First-principles data

Crystal	Symmetry	Functional	Electronic permittivity	Ionic permittivity	Refractive index	Birefringence	Reflectance below the gap	Electronic polarisability [Å³ per formula unit]
SrSnIrO6	#163	r2SCAN and HSE06	4.86	8.72	2.20	0.467	0.141	17.5